{"compound": "Mn2VO6", "space_group": "P2_1/c, monoclinic", "method": "r²SCAN+U", "largest atomic moment [μB]": 2.62, "magnetisation [T]": 0.00, "lead of parallel spins over the best other order [meV per magnetic atom]": -7}